Relaxed structures from a DFT study of Ge on P's site at the B core of the 30° Shockley partial in BP (F-43m)

They can include metastable forms and reference structures, such as a clean host or a free molecule. Learned potentials proposed many of the starting structures, and made any amorphous part.

The defect in the dipole's cell (B288GeP287, charge +1), relaxed in r2SCAN:
576
Lattice="17.1489 -15.7539 0.7958 16.2748 15.7539 -0.6512 0 0 12.8304" pbc="T T T"
P 10.004 7.529 -0.246
B 11.875 8.182 -0.157
B 22.996 8.186 -0.192
P 13.77 4.906 -0.1
P 19.337 4.91 -0.075
B 15.624 5.56 -0.078
B 21.174 5.574 -0.118
P 15.606 7.524 -0.094
P 21.155 7.527 -0.131
B 17.459 8.176 -0.089
P 17.464 10.139 -0.071
P 11.89 10.16 -0.142
B 13.764 10.804 -0.081
B 19.314 10.79 -0.088
P 17.55 2.288 -0.003
B 13.819 2.942 -0.044
B 19.385 2.949 -0.027
P 13.811 12.773 -0.024
P 19.339 12.753 -0.039
B 15.683 13.428 0.005
P 10.334 -0.368 0.146
P 15.801 -0.333 0.096
B 12.128 0.312 0.078
B 17.637 0.325 0.083
B 10.367 -2.343 0.242
B 21.491 -2.284 0.226
P 23.427 -5.574 0.365
B 8.578 -5.025 0.377
P 8.579 -3.113 0.373
Ge 25.304 -2.875 0.381
P 6.72 -5.629 0.47
B 25.29 -4.956 0.453
B 4.902 -2.349 0.571
B 27.291 -2.263 0.701
P 4.952 -0.354 0.702
B 3.169 0.331 0.782
P 27.429 -0.319 0.904
P 32.949 -0.338 0.923
B 31.125 0.339 0.957
P 3.359 2.307 0.953
B 5.261 2.948 1.03
P 5.302 4.917 1.1
B 27.622 3.046 1.188
P 27.628 4.986 1.239
B 25.79 0.533 1.31
P 25.799 2.424 1.336
B 7.186 5.544 1.257
B 9.073 8.194 1.335
P 9.144 2.237 1.43
P 10.962 4.895 1.425
B 23.943 5.596 1.38
P 23.929 7.545 1.388
B 11.003 2.925 1.491
B 22.153 2.969 1.518
P 16.56 4.905 1.535
P 22.11 4.927 1.475
B 12.824 5.558 1.484
B 18.406 5.561 1.526
P 12.811 7.529 1.464
P 18.385 7.521 1.511
B 14.674 8.18 1.504
B 20.23 8.174 1.483
P 14.685 10.148 1.523
P 20.229 10.129 1.497
B 16.547 10.799 1.542
P 7.671 -0.542 1.596
P 14.765 2.286 1.585
P 20.328 2.295 1.58
B 16.609 2.943 1.585
P 16.587 12.765 1.597
B 18.443 13.423 1.591
P 14.962 -13.43 1.741
B 16.82 -12.77 1.739
P 13.029 -0.343 1.715
P 18.599 -0.331 1.693
P 24.155 -0.316 1.729
B 9.383 0.29 1.716
B 14.861 0.323 1.687
B 20.444 0.334 1.67
P 16.867 -10.805 1.8
B 18.728 -10.155 1.821
B 13.194 -10.13 1.843
P 18.747 -8.186 1.847
B 15.04 -7.525 1.84
P 15.025 -5.566 1.832
B 16.871 -4.911 1.824
P 11.29 -2.978 1.848
P 16.83 -2.949 1.781
B 13.115 -2.306 1.79
B 18.676 -2.294 1.783
P 13.195 -8.177 1.866
B 20.61 -7.538 1.889
P 20.61 -5.564 1.876
B 11.321 -4.936 1.885
B 22.475 -4.907 1.934
P 22.445 -2.928 1.889
P 24.351 -8.221 2.032
B 9.5 -7.56 1.966
P 9.492 -5.617 1.973
B 7.647 -2.437 1.963
B 24.276 -2.237 2.008
P 26.224 -5.576 2.093
B 5.797 -4.982 2.095
P 5.809 -3.037 2.125
B 28.105 -4.929 2.243
P 28.164 -2.952 2.303
B 6.023 0.294 2.275
B 30.046 -2.318 2.393
P 2.258 -0.344 2.368
B 0.438 0.332 2.409
P 30.168 -0.328 2.535
B 28.352 0.397 2.579
P 6.212 2.256 2.626
P 28.492 2.36 2.76
B 8.13 2.863 2.942
P 8.132 4.863 2.905
B 26.708 5.619 2.875
B 24.862 3.042 2.975
P 24.866 4.981 2.975
B 10.007 5.538 2.997
P 10.005 7.524 2.965
B 23.001 8.182 3.011
P 11.962 2.273 3.143
P 23.068 2.339 3.139
P 13.768 4.904 3.107
P 19.34 4.909 3.129
B 15.623 5.559 3.128
B 21.179 5.571 3.087
P 15.606 7.524 3.112
P 21.158 7.527 3.074
B 11.874 8.185 3.052
B 17.46 8.177 3.117
P 17.467 10.141 3.134
P 11.885 10.164 3.065
B 13.76 10.807 3.128
B 19.32 10.794 3.117
P 17.554 2.288 3.199
B 13.814 2.939 3.164
B 19.389 2.948 3.177
P 13.809 12.776 3.191
P 19.355 12.757 3.165
B 15.676 13.429 3.217
P 17.721 -13.438 3.331
P 15.813 -0.333 3.294
P 21.368 -0.325 3.311
B 12.07 0.312 3.305
B 17.648 0.325 3.278
B 23.192 0.395 3.274
B 14.065 -12.755 3.372
B 19.596 -12.778 3.359
P 14.1 -10.793 3.43
P 19.648 -10.812 3.425
B 15.95 -10.145 3.415
P 15.962 -8.182 3.44
B 17.816 -7.531 3.447
P 17.806 -5.566 3.437
B 14.093 -4.918 3.436
P 14.053 -2.958 3.395
P 19.614 -2.947 3.416
B 15.888 -2.296 3.372
B 21.464 -2.291 3.442
P 10.234 -0.375 3.375
B 21.523 -10.17 3.488
P 10.429 -8.196 3.544
P 21.544 -8.195 3.51
B 12.269 -7.534 3.484
P 12.255 -5.58 3.477
B 19.661 -4.914 3.46
B 10.352 -2.33 3.453
B 23.416 -7.548 3.603
P 23.419 -5.561 3.574
B 8.554 -4.96 3.589
P 8.54 -2.999 3.588
P 25.281 -2.889 3.628
P 6.718 -5.622 3.676
B 25.289 -4.887 3.658
B 4.935 -2.352 3.774
B 27.203 -2.289 3.894
P 5.073 -0.373 3.882
B 3.241 0.321 3.959
P 27.389 -0.32 4.132
P 32.916 -0.336 4.135
B 31.081 0.343 4.176
P 3.372 2.301 4.152
B 5.268 2.94 4.226
P 5.308 4.914 4.303
B 27.614 3.047 4.412
P 27.624 4.986 4.457
B 7.189 5.543 4.462
B 9.068 8.202 4.534
B 25.768 0.544 4.552
P 9.119 2.227 4.647
P 25.788 2.433 4.578
P 10.957 4.888 4.635
B 23.937 5.6 4.605
P 23.927 7.547 4.598
B 10.992 2.915 4.701
B 22.138 2.977 4.742
P 16.561 4.905 4.74
P 22.103 4.933 4.689
B 12.822 5.554 4.691
B 18.405 5.561 4.731
P 12.811 7.526 4.67
P 18.384 7.52 4.716
B 14.675 8.178 4.71
B 20.229 8.173 4.688
P 14.687 10.146 4.728
P 20.227 10.127 4.704
B 16.549 10.799 4.746
P 14.768 2.285 4.788
P 20.316 2.297 4.791
B 16.61 2.943 4.789
P 16.592 12.765 4.799
B 18.449 13.423 4.791
B 16.813 -12.77 4.949
P 13.045 -0.343 4.902
P 18.577 -0.332 4.902
B 14.87 0.323 4.879
B 20.41 0.333 4.886
P 14.951 -13.429 4.956
P 16.863 -10.806 5.01
B 18.725 -10.154 5.029
B 15.037 -7.527 5.049
P 15.022 -5.568 5.041
B 16.867 -4.914 5.033
P 11.293 -2.979 5.047
P 16.821 -2.951 4.991
B 13.117 -2.306 4.991
B 18.663 -2.296 4.993
P 24.132 -0.312 4.958
B 9.277 0.278 4.985
B 13.191 -10.132 5.054
P 13.193 -8.178 5.076
P 18.744 -8.187 5.055
B 20.608 -7.538 5.098
P 20.602 -5.567 5.085
B 11.323 -4.938 5.086
B 22.467 -4.912 5.146
P 22.434 -2.938 5.09
P 24.352 -8.219 5.239
B 9.499 -7.562 5.161
P 9.493 -5.62 5.16
B 24.312 -2.269 5.168
P 26.225 -5.559 5.309
B 5.793 -4.986 5.305
P 5.797 -3.045 5.349
B 7.623 -2.43 5.26
B 28.103 -4.923 5.457
P 28.133 -2.944 5.525
P 2.283 -0.344 5.548
B 5.91 0.312 5.547
B 30.027 -2.311 5.594
B 0.459 0.333 5.591
P 7.612 -0.538 5.662
P 30.128 -0.324 5.764
P 6.188 2.269 5.847
B 28.276 0.386 5.863
P 28.469 2.353 5.99
P 8.127 4.868 6.115
B 26.7 5.62 6.092
B 8.121 2.872 6.153
B 24.866 3.016 6.23
P 24.86 4.969 6.195
B 10.004 5.542 6.202
P 10.004 7.531 6.17
B 22.994 8.188 6.216
P 11.972 2.272 6.346
P 23.061 2.327 6.345
P 13.771 4.905 6.314
P 19.334 4.912 6.337
B 15.625 5.559 6.335
B 21.17 5.578 6.296
P 15.607 7.523 6.319
P 21.153 7.53 6.281
B 11.875 8.184 6.257
B 17.46 8.176 6.324
P 17.465 10.139 6.341
P 11.889 10.161 6.273
B 13.764 10.805 6.331
B 19.315 10.79 6.325
P 17.545 2.288 6.407
B 13.82 2.941 6.369
B 19.378 2.951 6.385
P 13.809 12.773 6.39
P 19.341 12.753 6.373
B 15.683 13.429 6.415
P 17.729 -13.438 6.532
P 15.796 -0.334 6.504
P 21.339 -0.323 6.512
B 12.13 0.311 6.492
B 17.628 0.325 6.488
B 23.155 0.368 6.493
B 14.052 -12.761 6.587
B 19.602 -12.78 6.56
P 14.094 -10.798 6.642
P 19.651 -10.814 6.629
B 15.947 -10.148 6.624
P 15.96 -8.184 6.648
P 17.802 -5.568 6.645
B 14.088 -4.917 6.645
P 14.046 -2.956 6.603
P 19.611 -2.951 6.618
B 15.879 -2.297 6.581
B 21.462 -2.289 6.647
P 10.335 -0.368 6.561
B 21.525 -10.173 6.693
P 21.545 -8.197 6.717
B 12.265 -7.532 6.693
B 17.814 -7.533 6.655
P 12.25 -5.578 6.686
B 19.656 -4.916 6.669
B 10.368 -2.344 6.656
P 10.422 -8.188 6.755
B 23.416 -7.548 6.811
P 23.417 -5.56 6.786
B 8.578 -5.025 6.79
P 8.58 -3.114 6.787
P 25.288 -2.883 6.845
P 6.72 -5.628 6.879
B 25.289 -4.883 6.875
B 4.904 -2.349 6.983
B 27.204 -2.259 7.135
P 4.952 -0.354 7.112
B 3.169 0.332 7.191
P 32.951 -0.337 7.321
B 31.13 0.342 7.363
P 3.361 2.308 7.366
B 5.262 2.948 7.443
P 27.351 -0.284 7.494
P 5.304 4.918 7.516
B 27.595 3.037 7.641
P 27.619 4.977 7.67
B 7.187 5.545 7.672
B 9.07 8.201 7.742
P 9.144 2.236 7.845
P 25.764 2.41 7.84
P 10.964 4.892 7.838
B 23.923 5.629 7.802
P 23.92 7.563 7.8
B 11.004 2.923 7.904
B 22.126 2.984 7.941
P 16.56 4.906 7.95
P 22.097 4.939 7.891
B 12.825 5.557 7.897
B 18.404 5.562 7.94
P 12.813 7.528 7.877
P 18.384 7.522 7.925
B 14.677 8.178 7.917
B 20.229 8.176 7.897
P 14.688 10.146 7.936
P 20.229 10.13 7.911
P 7.671 -0.542 8.01
P 14.765 2.286 8
P 20.307 2.3 7.995
B 16.608 2.943 8
B 16.549 10.799 7.954
P 16.592 12.765 8.006
B 18.447 13.423 8.001
P 13.03 -0.343 8.13
P 18.564 -0.331 8.104
P 24.061 -0.28 8.127
B 9.384 0.289 8.13
B 14.862 0.323 8.101
B 20.384 0.335 8.088
P 14.966 -13.431 8.159
B 16.822 -12.77 8.152
P 16.867 -10.806 8.216
B 18.728 -10.155 8.235
P 15.021 -5.568 8.248
B 16.866 -4.914 8.24
P 16.82 -2.952 8.195
B 13.115 -2.306 8.206
B 18.659 -2.296 8.197
B 13.186 -10.133 8.264
P 13.192 -8.179 8.284
P 18.745 -8.188 8.262
B 15.036 -7.527 8.256
B 20.608 -7.539 8.306
P 20.6 -5.568 8.292
B 11.321 -4.935 8.3
P 11.29 -2.977 8.263
P 22.425 -2.936 8.293
B 24.283 -2.245 8.348
P 24.352 -8.218 8.448
B 9.496 -7.555 8.383
P 9.491 -5.614 8.389
B 22.461 -4.909 8.354
B 7.647 -2.437 8.377
B 25.753 0.543 8.389
P 26.231 -5.561 8.521
B 5.797 -4.981 8.507
P 5.809 -3.037 8.538
B 28.113 -4.928 8.662
P 28.153 -2.955 8.727
B 6.021 0.293 8.689
B 30.055 -2.316 8.797
P 2.263 -0.344 8.776
B 0.447 0.333 8.816
P 30.242 -0.335 8.954
B 28.466 0.344 9.022
P 6.211 2.256 9.04
P 28.516 2.339 9.178
P 8.132 4.863 9.319
B 26.698 5.629 9.294
B 8.13 2.862 9.356
B 24.833 3.129 9.396
P 24.839 5.029 9.389
B 10.008 5.536 9.405
P 10.008 7.521 9.374
B 22.996 8.193 9.428
P 23.051 2.344 9.537
P 13.768 4.904 9.523
P 19.336 4.912 9.547
B 15.623 5.559 9.544
B 21.172 5.578 9.505
P 15.606 7.524 9.528
P 21.155 7.532 9.491
B 11.876 8.182 9.465
B 17.46 8.177 9.533
P 17.468 10.141 9.55
P 11.891 10.16 9.484
B 13.766 10.802 9.541
B 19.321 10.794 9.533
P 11.963 2.273 9.558
P 17.549 2.289 9.618
B 13.815 2.939 9.58
B 19.382 2.952 9.596
P 13.822 12.769 9.595
P 19.354 12.758 9.58
B 15.688 13.428 9.624
P 17.727 -13.437 9.744
P 15.81 -0.332 9.715
P 21.299 -0.318 9.715
B 12.071 0.312 9.721
B 17.641 0.327 9.701
B 23.079 0.373 9.659
B 14.075 -12.755 9.788
B 19.599 -12.777 9.773
P 14.104 -10.794 9.845
P 19.65 -10.812 9.84
B 15.952 -10.144 9.83
P 14.053 -2.957 9.812
P 19.606 -2.951 9.822
B 15.887 -2.296 9.79
B 21.445 -2.285 9.849
P 10.234 -0.374 9.791
B 21.524 -10.169 9.903
P 15.963 -8.182 9.855
P 21.545 -8.194 9.925
B 12.268 -7.53 9.899
B 17.815 -7.532 9.862
P 12.255 -5.577 9.892
P 17.803 -5.568 9.853
B 14.093 -4.916 9.852
B 19.655 -4.916 9.877
B 10.353 -2.329 9.869
P 10.428 -8.189 9.96
B 23.417 -7.545 10.018
P 23.421 -5.556 9.99
B 8.552 -4.957 10.005
P 8.539 -2.997 10.003
P 25.292 -2.873 10.021
P 6.715 -5.616 10.092
B 25.293 -4.877 10.079
B 4.935 -2.353 10.19
B 27.231 -2.272 10.322
P 5.072 -0.374 10.298
B 25.796 0.537 10.305
B 3.239 0.321 10.375
P 27.482 -0.3 10.564
P 32.952 -0.339 10.55
B 31.143 0.339 10.586
P 3.372 2.301 10.567
B 5.268 2.939 10.641
P 5.307 4.913 10.718
B 27.618 3.043 10.805
P 25.798 2.401 10.879
P 27.629 4.981 10.862
B 7.189 5.543 10.876
B 9.076 8.193 10.937
P 10.957 4.89 11.049
B 23.927 5.628 11.016
P 23.922 7.563 11.018
P 9.118 2.228 11.062
B 10.991 2.916 11.116
B 22.137 2.978 11.146
P 22.102 4.936 11.103
B 12.822 5.554 11.106
B 18.405 5.561 11.149
P 12.811 7.525 11.086
P 18.384 7.521 11.134
B 14.675 8.177 11.127
B 20.228 8.174 11.107
P 14.688 10.145 11.145
P 20.226 10.127 11.122
P 24.172 -0.266 11.172
P 14.768 2.286 11.207
P 20.316 2.299 11.209
B 16.61 2.944 11.208
P 16.561 4.906 11.159
B 16.55 10.798 11.163
P 16.592 12.764 11.215
B 18.45 13.423 11.208
P 13.046 -0.342 11.321
P 18.577 -0.33 11.331
B 14.871 0.323 11.299
B 20.405 0.337 11.31
P 14.971 -13.43 11.366
B 16.824 -12.767 11.364
P 16.869 -10.803 11.424
B 18.728 -10.152 11.444
B 16.869 -4.912 11.449
P 16.826 -2.95 11.407
B 13.118 -2.305 11.408
B 18.67 -2.294 11.41
B 9.276 0.278 11.4
B 13.193 -10.128 11.465
P 13.195 -8.176 11.49
P 18.747 -8.184 11.47
B 15.039 -7.525 11.464
B 20.61 -7.535 11.514
P 15.024 -5.566 11.457
P 20.61 -5.561 11.499
B 11.323 -4.935 11.502
P 11.294 -2.977 11.463
P 22.44 -2.917 11.476
B 24.27 -2.199 11.48
B 9.498 -7.555 11.576
P 9.493 -5.616 11.576
B 22.474 -4.9 11.559
P 24.353 -8.22 11.653
P 26.229 -5.577 11.727
B 5.792 -4.986 11.724
B 7.622 -2.43 11.676
P 5.795 -3.045 11.768
B 28.109 -4.928 11.871
P 28.168 -2.95 11.931
B 30.058 -2.319 11.994
P 2.286 -0.345 11.971
B 0.465 0.331 12.016
B 5.908 0.311 11.964
P 7.611 -0.537 12.079
P 30.196 -0.331 12.163
B 28.39 0.377 12.196
P 6.186 2.269 12.263
P 28.495 2.35 12.368
B 24.889 3.012 12.548
P 8.127 4.868 12.53
B 26.708 5.625 12.491
B 8.12 2.872 12.568
P 24.873 4.967 12.578
B 10.004 5.542 12.617
P 23.089 2.326 12.74
B 23.259 0.378 12.822
P 11.971 2.274 12.762
P 17.731 -13.439 12.95
P 21.404 -0.322 12.913
B 14.066 -12.755 12.992
B 19.602 -12.781 12.977
P 19.65 -10.816 13.045
B 15.952 -10.144 13.037
P 14.049 -2.955 13.02
P 19.631 -2.944 13.034
B 15.885 -2.296 12.998
P 14.102 -10.794 13.05
B 21.522 -10.177 13.108
P 15.965 -8.18 13.063
P 21.543 -8.203 13.131
B 12.267 -7.53 13.106
B 17.818 -7.529 13.07
P 12.251 -5.576 13.1
P 17.809 -5.564 13.06
B 14.09 -4.915 13.06
B 19.666 -4.911 13.083
P 10.425 -8.185 13.165
B 23.405 -7.556 13.224
